Calculated properties

In the lab, Al2Te3 (phase not stated) shows a formation enthalpy of -78 kcal/mol (298 K, combustion microbomb calorimetry). With PBEsol, we obtain for aluminum telluride [Cc] a ΔEf of -0.38 eV/atom. With PBEsol, we obtain for Ta3Ga [Pm-3n] a ΔEf of -0.10 eV/atom. Calculations on HfAu2 [I4/mmm] with SCAN+rVV10 yield a ΔEf of -0.79 eV/atom. Calculations on CdP2 [I4122] with TPSS (remark: doubtful: it includes the strain energy of another functional's geometry) yield a ΔEf of -0.10 eV/atom. With PBEsol, we obtain for ZrTiZn [P4/mmm] a ΔEf of -0.15 eV/atom. With HSE06, we obtain for TaTi2Ru3 [P4/mmm] a ΔEf of -0.85 eV/atom. With HSE06, we obtain for Cs2PtH4 [I4/mmm] a ΔEf of -0.47 eV/atom. With SCAN, we obtain for Sc2NbGaC [P4/mmm] (remark: doubtful: it includes the strain energy of another functional's geometry) a ΔEf of -0.60 eV/atom. Calculations on HInO2 [R3m] with rSCAN (remark: doubtful: it includes the strain energy of another functional's geometry) yield a ΔEf of -1.55 eV/atom. With LDA, we obtain for Pb2HgSnTe4 [P4mm] a ΔEf of -0.25 eV/atom. With GAM, we obtain for Ga4SiGeS2 [I-4] a ΔEf of -0.24 eV/atom. Calculations on Ge2Sc2S2Te3 [R3m] with OFR2 (remark: doubtful: it includes the strain energy of another functional's geometry) yield a ΔEf of -0.88 eV/atom. Calculations on KLiZnS2 [I-4m2] with PET-OMat-S (machine-learned potential) yield a ΔEf of -1.14 eV/atom. Calculations on Mg6NPAs2 [Fm-3m] with AM05 (remark: doubtful: it includes the strain energy of another functional's geometry) yield a ΔEf of -0.54 eV/atom. Calculations on VWMo2Si8 [Pmmm] with HSE06 yield a ΔEf of -0.48 eV/atom. With PET-OMAD-S (machine-learned potential), we obtain for Sr2HgGe [Fm-3m] a ΔEf of -0.58 eV/atom. With SCAN, we obtain for InGaAl2P4 [P-4m2] a ΔEf of -0.56 eV/atom. Calculations on CsSrBiBr6 [P312] with PBEsol yield a ΔEf of -1.60 eV/atom. Calculations on K2PtS2 [Cmc21] with r2SCAN yield a ΔEf of -1.12 eV/atom. With r2SCAN, we obtain for In5P2AsBi2 [R3m] a ΔEf of -0.18 eV/atom. Calculations on Ag4SnSb [P4/mmm] with HSE06 yield a ΔEf of 0.07 eV/atom. Calculations on BaPdP [P63/mmc] with PBEsol yield a ΔEf of -0.98 eV/atom. Calculations on Pd4Al3Ga [Im-3m] with MACE-MPA-0 (machine-learned potential) yield a ΔEf of -0.80 eV/atom. With PET-OMat-S (machine-learned potential), we obtain for KCdP [P-6m2] a ΔEf of -0.34 eV/atom. Calculations on Ca2Si3GeO10 [P-1] with r2SCAN yield a ΔEf of -2.93 eV/atom. Measurements on TiN (Fm-3m) find a formation enthalpy of -338 kJ/mol (cubic, 298 K). With TPSS, we obtain for rock-salt titanium nitride a ΔEf of -1.83 eV/atom. With RPA@r²SCAN, we obtain for MoNi2Al [P4/mmm] a ΔEf of -0.25 eV/atom. Calculations on PdNi2Sn4 [R-3m] with LDA (remark: doubtful: it includes the strain energy of another functional's geometry) yield a ΔEf of -0.35 eV/atom. Calculations on Ti5Nb [Cmmm] with r2SCAN (remark: doubtful: it includes the strain energy of another functional's geometry) yield a ΔEf of 0.11 eV/atom. Calculations on Cd4ZnSTe4 [R3m] with PET-OMAD-S (machine-learned potential) yield a ΔEf of -0.40 eV/atom. Calculations on MgHfZrIn3 [I4/mmm] with r2SCAN yield a ΔEf of -0.25 eV/atom. With r2SCAN, we obtain for BaTaN2 [R-3m] a ΔEf of -1.06 eV/atom.